Computed values

Calculations on L12 CuPt3 (space group Pm-3m) (+1.2% shear strain between [110] and [001]) with DFT (LDA) (remark: doubtful) yield a mean Fermi speed of 4.160 10⁵ m/s and a shear stress σs of 1.484 GPa. With DFT-PBEsol, we obtain for rhombohedral In (space group R3̄m) (remark: doubtful) a mean Fermi speed of 11.32 10⁵ m/s. With WC+SOC, we obtain for cubic Pb₃Na (space group Pm3̄m) (remark: doubtful) a mean Fermi speed of 5.129 10⁵ m/s. Measurements on MnO (Fm-3m) find an ordered moment of 4.79 μB (for Mn). With DFT-PBEsol, we obtain for rock-salt MnO (space group Fm-3m) (remark: not the ground state) a mean Fermi speed of 4.401 10⁵ m/s, a degree of spin polarisation around EF of 29.55 % and a largest on-site spin moment of 4.119 μ_B. Calculations on AgNiSeTe (space group R3m) (at 12 GPa) with PW91 yield a mean Fermi speed of 5.446 10⁵ m/s. With WC, we obtain for hcp Co (space group P63/mmc) (remark: doubtful) a mean Fermi speed of 3.468 10⁵ m/s. With DFT-PBEsol, we obtain for cubic Sn (space group Pm3̄m) a mean Fermi speed of 13.52 10⁵ m/s. Calculations on CrB-type SrSi (space group Cmcm) with DFT-PBE (remark: doubtful) yield a mean Fermi speed of 3.589 10⁵ m/s. Calculations on cubic Ru₂TaTi (space group Fm3̄m) (at p = 6 GPa) with DFT-r2SCAN yield a mean Fermi speed of 3.715 10⁵ m/s. Calculations on cubic SnNb₃ (space group Pm3̄m) with rSCAN (remark: doubtful) yield a mean Fermi speed of 3.033 10⁵ m/s. With DFT (LDA), we obtain for hexagonal EuGe₂ (space group P6/mmm) a mean Fermi speed of 3.227 10⁵ m/s and a largest on-site spin moment of 6.492 μ_B. With DFT-PBE, we obtain for hcp Mg (at p = 3 GPa) a mean Fermi speed of 10.11 10⁵ m/s.